DFT results

r²SCAN gives langasite-type La₃Ga₅HfO₁₄ a mean phonon frequency (La) of 126 cm-1, a mean phonon frequency (Ga) of 250 cm-1, a mean phonon frequency (Hf) of 160 cm-1 and a mean phonon frequency (O) of 434 cm-1. r2SCAN+rVV10 predicts that C₈H₅KO₄ in Pca2₁ has a mean phonon frequency (K) of 124 cm-1, a mean phonon frequency (H) of 1648 cm-1, a mean phonon frequency (C) of 890 cm-1 and a mean phonon frequency (O) of 490 cm-1. r2SCAN+rVV10 predicts that the Ba-Sc-Bi compound Ba₃Sc₂Bi₄ in C2/m has a mean phonon frequency of 95 cm-1, a Debye temperature of the mean phonon frequency of 182 K, a widest phonon gap of 41 cm-1, a zero point energy of 17.7 meV/atom and an isochoric specific heat at 298 K of 0.164 J/(g K). r²SCAN gives double perovskite Ba₂MgTeO₆ a mean phonon frequency (Ba) of 119 cm-1, a mean phonon frequency (Mg) of 276 cm-1, a mean phonon frequency (Te) of 263 cm-1 and a mean phonon frequency (O) of 410 cm-1. r2SCAN+rVV10 predicts that AgGa₅Se₈ (silver gallium selenide) in P4̄2m has a mean phonon frequency (Ag) of 81 cm-1, a mean phonon frequency (Ga) of 174 cm-1 and a mean phonon frequency (Se) of 153 cm-1. r²SCAN predicts that NaBa3PdO6 in R-3c has a mean phonon frequency of 256 cm-1, a Debye temperature of the mean phonon frequency of 491 K, a widest phonon gap of 19 cm-1, a zero point energy of 47.6 meV/atom and an isochoric specific heat at 298 K of 0.371 J/(g K). r²SCAN gives Y₃BiO₃ (yttrium bismuth oxide) in C2/m a mean phonon frequency (Y) of 166 cm-1, a mean phonon frequency (Bi) of 81 cm-1 and a mean phonon frequency (O) of 372 cm-1. r2SCAN+rVV10 gives LaAuSb (lanthanum gold antimonide) in P6₃/mmc a mean phonon frequency of 99 cm-1, a Debye temperature of the mean phonon frequency of 190 K, a widest phonon gap of 0 cm-1, a zero point energy of 18.4 meV/atom and an isochoric specific heat at 298 K of 0.160 J/(g K). r²SCAN predicts that Gd(SeO3)Cl in Pnma has a mean phonon frequency (Gd) of 129 cm-1, a mean phonon frequency (Se) of 256 cm-1, a mean phonon frequency (Cl) of 138 cm-1 and a mean phonon frequency (O) of 419 cm-1. r2SCAN+rVV10 gives RbAlSe₂ (rubidium aluminum selenide) in Fddd a mean phonon frequency (Rb) of 60 cm-1, a mean phonon frequency (Al) of 323 cm-1 and a mean phonon frequency (Se) of 129 cm-1. r²SCAN predicts that YAg2InO4 in P-3m1 has a mean phonon frequency (Ag) of 102 cm-1, a mean phonon frequency (Y) of 195 cm-1, a mean phonon frequency (In) of 162 cm-1 and a mean phonon frequency (O) of 421 cm-1. r²SCAN predicts that CaCu₂F₉ (calcium copper fluoride) in P321 has a mean phonon frequency of 275 cm-1, a Debye temperature of the mean phonon frequency of 527 K, a widest phonon gap of 73 cm-1, a zero point energy of 51.1 meV/atom and an isochoric specific heat at 298 K of 0.747 J/(g K). r²SCAN gives Na₂CaV₄O₁₂ (sodium calcium vanadium oxide) in P4/nbm a mean phonon frequency (Na) of 171 cm-1, a mean phonon frequency (Ca) of 200 cm-1, a mean phonon frequency (V) of 402 cm-1 and a mean phonon frequency (O) of 433 cm-1. r²SCAN gives SrAgAs (strontium silver arsenide) in P6̄2m a mean phonon frequency (Sr) of 122 cm-1, a mean phonon frequency (Ag) of 68 cm-1 and a mean phonon frequency (As) of 133 cm-1. r2SCAN+rVV10 gives Ba₂ZnPN in P2₁/m a mean phonon frequency (Ba) of 91 cm-1, a mean phonon frequency (Zn) of 162 cm-1, a mean phonon frequency (P) of 210 cm-1 and a mean phonon frequency (N) of 343 cm-1. r2SCAN+U gives CoAs₂O₆ in P3̄1m a mean phonon frequency (Co) of 184 cm-1, a mean phonon frequency (As) of 323 cm-1 and a mean phonon frequency (O) of 527 cm-1.